Simulation summary

Task: estimate the GFN1-xTB (tight binding) result for GeSi3 in Imm2 (+1.5% biaxial strain in the (010) plane).
Answer: lowest optical phonon at the zone centre (negative if imaginary) 69.60 cm⁻¹